DFT results

1. cleavage of the Zr–O bond by H2O2 (O–O bond retained) in water for the Zr(OH)3-OZr(OH)3 cluster model of ZrO2, with 3 extra explicit water molecules and 1 M etchant, route where the new group first attaches to the metal: r²SCAN-D4/SMD//B3LYP-D4 (remark: this method missed its lab check; includes the metal's uptake of water; the metal may hold too few waters; forms with a further bridge, which can be much lower, were left out) Gibbs energy change ΔG for forming the prereaction complex from the separated reactants at 25 °C -64.1 kJ mol⁻¹, G(TS1) − G(separated reactants) for Zr–O formation at 25 °C -53.2 kJ mol⁻¹, Gibbs free energy at 25 °C of intermediate Int1 (after the metal binds a new ligand other than water, before bond cleavage) referenced to the infinitely separated reactants -72.4 kJ mol⁻¹, Gibbs free energy of the second transition state (H transfer) relative to the separated reactants at 25 °C -77.0 kJ mol⁻¹, G(INT2) − G(separated reactants) at 25 °C (bond intact, new non-aqua ligand on the metal) -106.1 kJ mol⁻¹, Gibbs energy of the third transition state relative to the separated reactants (Zr-O forms, Zr-O breaks and H transfer, 25 °C) -57.5 kJ/mol
2. ZB GaAs, arsenic-site selenium next to a gallium-site vacancy (Se_{As}–V_{Ga}), charge -1, spin 1/2, about Cs symmetry, nucleus: Se with 3 Ga at 2.48 Å, part of the defect, 3.8 Å from the atom with the most spin: HSE06 (remark: probably depends on the cell's size; the isotropic part lacks core polarization; in a test radical the isotropic part was over 25% off the all-electron value) ⁷⁷Se A-tensor principal component of least magnitude -2.42 MHz, intermediate-magnitude principal value of the ⁷⁷Se hyperfine tensor -9.34 MHz, ⁷⁷Se A-tensor principal component of greatest magnitude -10.0 MHz
3. 4H-SiC (space group #186), carbon-site chlorine next to silicon-site vanadium, 4H polytype, charge +1, spin 3/2, on the quasi-cubic site of C and the quasi-cubic site of Si, about Cs symmetry, nucleus: Si with 4 C at 1.85 to 1.93 Å, 2.69 Å from the atom with the most spin: PBEsol on HSE06 geometries (remark: the isotropic part lacks core polarization) ²⁹Si isotropic hyperfine coupling constant -13.3 MHz, anisotropic ²⁹Si hyperfine constant b (A∥ = a + 2b) -0.47 MHz
4. bare α-quartz SiO2(0001) with a siloxane-bridged termination, band of the Si-N stretch of N bonded to two C and Si (mixed with the symmetric N-C stretch of CH3 bonded to N; motion of the slab's own bonds; one mode per cell) at the reacting site after the step SiMe3(NMe2) → SiMe3* + NMe2*, A_cell = 1.4 nm²: r²SCAN+rVV10 (remark: the product may have lower forms; less sure, as it couples to atoms that were held) relative weight of the specified vibration in the band 44 %
5. CH3CH2OH adsorbed on a (111) iridium surface already carrying 1.9 ethylcyclopentadienyl ligands per square nanometer, lateral cell area: 1.61 nm²: optB88-vdW//rev-vdW-DF2 (remark: the same calculation in rev-vdW-DF2 missed its lab check on clean surfaces) adsorption energy, with more negative values meaning stronger binding -0.81 eV
6. B-Nb2O5 (space group #15), niobium-site zinc (Zn_{Nb}): DD-RSH-CAM (3+/2+) defect level above the top of the valence band 0.92 eV, (3+/2+) defect level below the bottom of the conduction band 3.90 eV, (0/3−) defect level above the top of the valence band 2.28 eV, (0/3−) defect level below the bottom of the conduction band 2.54 eV
7. ordered Hf0.5Zr0.5O2 (space group #7), oxygen-site fluorine next to hafnium-site strontium (F_{O}–Sr_{Hf}), polar orthorhombic phase, Hf and Zr in alternate (001) planes, charge 0, spin 1/2, on the O site with 2 Hf and 1 Zr at a mean 2.11 Å, about C1 symmetry, nucleus: O with 1 Hf at 2.01 Å, 1 Zr at 2.14 Å, 1 O at 2.26 Å and 1 Sr at 2.52 Å, 2.26 Å from the atom with the most spin: HSE06 (remark: this charge is never the stable one; the defect's images may have set the spin's place) Fermi contact hyperfine coupling a_iso of ¹⁷O -50.0 MHz, anisotropic ¹⁷O hyperfine coupling constant b (A∥ = a + 2b) -73.3 MHz, ¹⁷O C_Q -7.47 MHz, η 0.44, spin-up minus spin-down electron count in the atom's Voronoi cell 0.460 electrons, site-projected net spin of s character (PAW sphere) 0.009 electrons
8. vapor-phase conversion of PtF6 to Pt(N(CH3)2)F5 by protonolysis with HN(CH3)2 (byproduct HF): PBE0-D3(BJ)//ωB97X-D3(BJ) (remark: the same calculation in ωB97M-V missed its lab check on activation energies; strong spin-orbit coupling is left out) ΔH‡ (298 K, triplet path, vs. separated reactants) -109.1 kJ mol⁻¹
9. non-crystalline In–Ga–Zn oxide with [In]:[Ga]:[Zn] = 1:4:1, In atom (with a share of the trapped electrons; neighbours O at 2.10, 2.14, 2.21 and 2.57 Å; nearest metal Ga at 2.67 Å; 1.56 Å from the defect) at an O vacancy with one H 2.0 Å away (charge -1; as H on metal; the missing O was bonded to 1 In and 2 Ga; the metals nearest to the vacant site are Ga at 1.5 Å, In at 1.6 Å, Ga at 2.3 Å, Ga at 3.3 Å and Zn at 3.6 Å): HSE06 ΔSCF on r²SCAN geometries (remark: not checked against measurements; a learned potential made the glass; metals trap two of the electrons, and in HSE06 such forms are almost never as stable as charge +1; without the cell's charged background, about 0.2 eV higher per unit of positive charge) In 3d binding energy relative to the average for indium in the defect-free film -0.40 eV
10. In-Zn-O in the amorphous phase (In:Zn at. ratio 5:1), O atom (bonded to 4 In; 2.97 Å from the defect) at interstitial H (charge -1; as a hydroxyl; nearest metals Zn at 2.3 Å, Zn at 2.6 Å, In at 2.7 Å, In at 2.7 Å and In at 3.0 Å): HSE06 on r²SCAN geometries (remark: such values missed their lab check; a learned potential made the glass; it may ionize in a larger cell; metals trap two of the electrons, and in HSE06 such forms are almost never as stable as charge +1; includes a lasting rearrangement of the glass; the sign means little, as η is near 1) ¹⁷O C_Q 2.64 MHz
11. clean (010) face of orthorhombic NiSi (Pnma, shortest axis b), C atom (bonded to 3 H and Al; one of 2 alike) of intact adsorbed AlHMe2, surface coverage 0.89 nm⁻²: r²SCAN ΔSCF on r²SCAN+rVV10 geometries (remark: its lab check passed, but had no case like this; the thin slab distorts; the surface is metastable, as it has a lower form; partly dissociated, with a bond stretched by over 18%; at best metastable, as a reacted form is lower) E_B(C 1s) (E_F = 0, calibrated to one experimental line) 283.19 eV
12. TiN (space group Fm-3m), P trapped at a vacancy of N, P next to 6 Ti: PBEsol on rescaled r²SCAN geometries (remark: not checked against measurements; the small cell strains the interstitial, raising its energy) interstitial P–vacancy binding energy without zero-point correction (positive = attractive) 6.73 eV, trapping energy of interstitial phosphorus at the vacancy (positive if trapping is favourable, including r2SCAN zero-point energy) 6.73 eV
13. Ni (space group Fm-3m), I migration by the interstitial mechanism, ferromagnetic, at rest I takes a site of Ni and pushes that atom out, at the highest saddle for diffusion in three dimensions, I next to 8 Ni, host Ni displaced off the lattice sites: RPBE minimum I-Ni distance 2.24 Å, distance from I to the nearest ideal Ni lattice site (vacant) 1.41 Å, iodine hopping distance 2.18 Å
14. gas-phase dissociative ionization e⁻ + YH(OiPr)2 → Y(OiPr)2⁺ + H + 2 e⁻: PBE0-D3(BJ)//ωB97X-D3(BJ) (remark: not checked against measurements) thermochemical onset at 0 K 8.07 eV
15. galena (PbS) (space group #225), lithium interstitial defect (Li_{i}), using elemental reference phases for the atomic chemical potentials: HSE06 (remark: a lower state may be missing; not checked against measurements) E_form (E_F at midgap) -0.80 eV, equilibrium charge state for a mid-gap Fermi level 1 e, ΔE_f(q = +1) with the Fermi energy at the VBM -1.20 eV
16. Ho:HfO2 in the antipolar Pbca phase, 18.8 cation% Ho, with compensating V_O on 4.69% of O sites, stress-free, Hf26Ho6O61 SQS supercell, one configuration: r²SCAN+rVV10 (remark: not checked against measurements; a more distorted form of the stress-free antipolar phase is lower) smallest pseudocubic lattice constant 5.070 Å, length of the middle pseudocubic axis 5.120 Å, length of the longest pseudocubic cell edge 5.242 Å
17. reaction Si2Cl6* → 2 SiCl3* on Si-terminated CoSi2(111) precovered with 3.4 acac per nm², 1.49 nm² cell, acac: acetylacetonate: harmonic transition-state theory on optB88-vdW//rev-vdW-DF2 (remark: the same calculation in rev-vdW-DF2 missed its lab check on clean surfaces' barriers; the surface itself rearranges; the layer rearranges into a lower form than its reference; the layer has a lower arrangement that the search missed; counts from the reactant's rearranged layer; the top may be too high, as its layer is in a higher form than the reactant's; the barrier may be too low, as DFT didn't follow the whole path; may be too fast, as any rise to the separated fragments isn't counted) log10(k_f/s⁻¹) at 200 °C 4.3, log10(k_f/s⁻¹) at 300 °C 6.0, log10(k_f/s⁻¹) at 400 °C 7.2
18. amorphous In-Ga-Zn oxide (In:Ga:Zn = 2:1:1), Ga atom (bonded to 4 O; to 5 O without the defect; 2.17 Å from the defect) at an O vacancy (charge 0; the missing O was bonded to 2 In, 1 Ga and 1 Zn; nearest metals Ga at 2.2 Å, Zn at 2.2 Å, In at 2.3 Å, In at 2.6 Å and In at 3.0 Å): HSE06 on r²SCAN geometries (remark: such values missed their lab check; a learned potential made the glass; includes a lasting rearrangement of the glass) nuclear quadrupole coupling constant C_Q of ⁷¹Ga 15.1 MHz
19. In-on-Hf substitutional defect near the amorphous HfO2/amorphous In3GaZn2O8 heterointerface, 6-coordinated site (all O) in amorphous In3GaZn2O8, 0.0 Å away from interface 1: TASK (remark: one site in one model; one charge is only metastable; the glass itself may hold the carrier; the same calculation in HSE06 missed its lab check) thermodynamic transition level ε(0/-1) relative to the valence band maximum of amorphous In3GaZn2O8 -0.20 eV
20. Al7BN8 (space group #8), boron-site iridium (Ir_{B}), chemically ordered alloy: r2SCAN (remark: this charge state isn't settled) nearest-neighbor Ir-N distance (charge state -1) 2.15 Å, off-center distance of the Ir dopant, charge state -1 0.08 Å, nearest-neighbor Ir-N distance (charge state -2) 2.14 Å, off-center distance of the Ir dopant, charge state -2 0.39 Å
21. an O vacancy near the interface of amorphous ZrO2 on amorphous SiO2, 0.3 Å into the amorphous ZrO2 from interface 1: r2SCAN (remark: one site in one model; a metastable level in HSE06; the same calculation in HSE06 missed its lab check) thermodynamic transition level ε(+1/0) relative to the valence band maximum of amorphous ZrO2 1.79 eV
22. β-Si3N4(0001) with surface group densities of 6.0 nm⁻² for NH2 and 6.0 nm⁻² for NH, etch step (*N)2(*NH)SiCl + HF(g) → (*N)(*NH)SiClF + *NH (HF breaking the Si-N back bond (to *N)), 1.50 nm² slab model: r²SCAN+rVV10 (remark: this method missed its lab check on barriers; a higher saddle may lie on the way; the saddle covers only a later part of the step) reaction barrier measured from the adsorbed initial state 1.67 eV, ΔE_TS vs. isolated reactants 0.85 eV
23. the reaction Rh(EtCp)(chd)(g) + 69/2 O3(g) → Rh(s) + 13 CO2(g) + 69/2 O2(g) + 17/2 H2O(g), chd: 1,3-cyclohexadiene: ωB97M-V with measured sublimation enthalpies (remark: this method missed its lab check) Δ_rH(298 K) -140.29 eV
24. amorphous In-Ga-Zn oxide (In:Ga:Zn = 5:1:3), H atom (of a hydroxyl; nearest O at 0.990 and 1.67 Å; its O has Ga at 1.87 Å (which has 4 O), In at 2.18 Å (5 O)) at interstitial H (charge +1; as a hydroxyl; nearest metals In at 2.5 Å, Ga at 2.5 Å, Zn at 2.9 Å, In at 2.9 Å and In at 3.1 Å): HSE06 on r²SCAN geometries (remark: such values missed their lab check, which had only other elements; a learned potential made the glass; includes a lasting rearrangement of the glass) electric quadrupole coupling constant C_Q of the ²H nucleus 0.221 MHz, quadrupole asymmetry parameter η 0.04